Simulation summary

Calculations on rhombohedral Ti3S (R-3c) with DFT-PBEsol yield a bulk modulus of 127 GPa.
With DFT-PBEsol, we obtain for tetragonal HfZrNb2V4Ge4 (I4mm) a bulk modulus of 181 GPa.
Calculations on tetragonal GaAl4As5 (I-4) with DFT-PBEsol yield a bulk modulus of 72 GPa.
Calculations on hexagonal KAlSi (P6_3/mmc) with DFT (LDA) yield a bulk modulus of 37 GPa.
Calculations on rhombohedral Ge2O3 (R-3) with rVV10 yield a bulk modulus of 49 GPa.
With PET-MAD-S 1.6 (machine-learned potential), we obtain for Li3Cl2At (Imm2) a bulk modulus of 20 GPa.
With AM05, we obtain for cubic SrCaAgAs (F-43m) a bulk modulus of 43 GPa.
Calculations on MnRe2FeB4 (Pm) with PET-OMat-S (machine-learned potential) yield a bulk modulus of 277 GPa.
Calculations on LiFeHf2O6 (R3) with DFT-PBEsol yield a bulk modulus of 139 GPa.
Calculations on BaHfAs2O8 (P-3) with DFT-PBEsol yield a bulk modulus of 33 GPa.
Calculations on cubic ZrAuAl (F-43m) with PET-OMat-S (machine-learned potential) yield a bulk modulus of 114 GPa.
Calculations on orthorhombic Mo5Al (Cmmm) with PET-MAD-S 1.6 (machine-learned potential) yield a bulk modulus of 190 GPa.